{"compound": "single gas-phase pair of neutral Al and Xe atoms", "system": "lowest electronic state found, spin-unrestricted", "method": "scalar-relativistic r2SCAN", "mean-square total spin ⟨S²⟩ at a distance of 2 Å": 0.77, "mean-square total spin ⟨S²⟩ at a distance of 2.2 Å": 0.77, "mean-square total spin ⟨S²⟩ at a distance of 2.4 Å": 0.77, "mean-square total spin ⟨S²⟩ at a distance of 2.6 Å": 0.77, "mean-square total spin ⟨S²⟩ at a distance of 2.8 Å": 0.76, "mean-square total spin ⟨S²⟩ at a distance of 3 Å": 0.76}
{"compound": "F on O's site in amorphous InGaZnO4", "system": "at an O site originally bonded to Ga at 1.82 Å, In at 2.10 Å, In at 2.11 Å", "method": "HSE", "remark": "a learned potential made the glass; not checked against measurements; one site in one model", "V_O filling energy per ½F2 (charge 0 vacant, +1 occupied, ε_F at the CBM, negative if energy is released) [eV]": -4.69, "V_O filling energy per ½F2 (charge +2 vacant, +1 occupied, ε_F at the CBM, negative if energy is released) [eV]": -4.96}
{"compound": "second intermediate in the aqueous cleavage of the Si-Ge bond of SiH(GeH3)F-GeH3 (a cluster model of SiGe) by F⁻", "system": "3 further explicit waters, etchant at 1 mol/L, associative path; at this point: with the bond broken and a new group on the center", "method": "B3LYP-D4/C-PCM", "silicon–germanium separation along the bond to the leaving group [Å]": 3.977}
{"compound": "Si(100)-(2×1) slab fully Cl-capped at the dimers, one Cl per dimer atom", "system": "etch step (*Ge)(*Si)SiCl2 + Cl(g) → (*Si)SiCl3 + *Ge• (Cl• breaking the Si-Ge back bond, from the Si side; once the site has reacted with 1 Cl2; Ge in place of one of the site's Si neighbours), 1.18 nm² cell", "method": "r2SCAN+rVV10", "remark": "includes the strain of a crowded layer", "length of the newly formed Si-Cl bond in the product [Å]": 2.05}
{"compound": "SiOCH, modeled as methylated amorphous SiO2 with 2.8 Si-CH3 and 1.4 OH per nm²", "system": "reaction O-H* + SiH3Cl → O-SiH3* + HCl, 1.45 nm² cell", "method": "r2SCAN+rVV10", "remark": "one patch of a glass that a learned potential made; the slab may have a lower form", "partial charge of the reacting O atom at the transition state from Bader analysis [e]": -1.52, "partial charge of the reacting H atom at the transition state from Bader analysis [e]": 0.65, "partial charge of the reacting Si atom at the transition state from Bader analysis [e]": 2.88, "partial charge of the reacting Cl atom at the transition state from Bader analysis [e]": -0.78}
{"compound": "substitutional Cu on the Zr site in amorphous Ni50Zr50", "system": "mean over sites", "method": "PBEsol on r2SCAN geometries", "remark": "not checked against measurements; a learned potential made the glass; only 2 sites gave a value", "formation energy of the substitutional atom, bulk Cu and Zr references [eV]": 0.42}
{"compound": "clean RuAl(110)", "system": "surface Ru atom (bonded to 6 Al and 4 Ru, and to O and C of the adsorbate; 0.1 Å above the adsorbate-free surface's top heavy atom; one of 2 alike) beside intact adsorbed CoCp(CO)2, coverage 1.00 per nm²", "method": "PBEsol ΔSCF on r2SCAN+rVV10 geometries", "remark": "its lab check passed, but had no case like this", "ruthenium 3d5/2 core-electron binding energy shift (ΔCEBE) from the same level in the substrate [eV]": 0.21}
{"compound": "cadmium telluride", "space_group": "F-43m", "system": "APB on (110), after sliding sideways from the ideal structure, under 2% compressive biaxial strain in the plane, repeated every 31 Å", "method": "HSE06 on r2SCAN geometries", "remark": "not checked against measurements", "theoretical BGN [eV]": 0.576, "valence band edge shift with respect to the perfect crystal [eV]": 0.333, "conduction band offset relative to the perfect crystal (positive upward) [eV]": -0.243, "theoretical bandgap of the fault-free crystal [eV]": 1.485}